DFT results

r2SCAN run on Nb3Al3N in Fd-3m finished: optical absorption per unit volume of a small spherical particle in water between 400 and 700 nm = 9.9 μm²/μm³, optical absorption per unit volume of a small spherical particle in water between 700 and 1350 nm = 3.2 μm²/μm³